First-principles data

According to PET-OMat-S (machine-learned potential), the (11-20) surface of hexagonal CoCu [P-6m2, No. 187] (film 12.3 angstroms in thickness) has an E_surf of 1.96 J/m².